First-principles data

Within HSE06 on r2SCAN geometries, an O atom (bonded to 3 In; 3.46 Å from the defect) at interstitial H (charge +1; as a hydroxyl; nearest metals Zn at 2.2 Å, Zn at 2.4 Å, In at 2.5 Å, Ga at 2.7 Å and Ga at 2.8 Å) in non-crystalline InGaZnO4 (remark: such values missed their lab check; a learned potential made the glass) is found to have a quadrupole coupling C_Q of ¹⁷O of 5.88 MHz.